Hf (hafnium) [P63/mmc], bound vacancy–nitrogen pair, equilibrated vacancies, P_NH3 = P_H2 = 1 bar, provided no compound phase forms by r2SCAN+rVV10 on rescaled r2SCAN geometries (remark: not checked against measurements; a site further from the vacancy may bind it more; beyond the dilute limit, so only a formal value) → log10 of the nitrogen solubility (atoms per host atom) at 100 °C 10.3, log10 of the nitrogen solubility (atoms per host atom) at 400 °C 6.7, log10 of the nitrogen solubility (atoms per host atom) at 800 °C 5.2